Ca3OTe2 (C2/c, No. 15); r2SCAN+rVV10; shortest Ca–O distance 2.20 Å; shortest Ca–Te distance 3.15 Å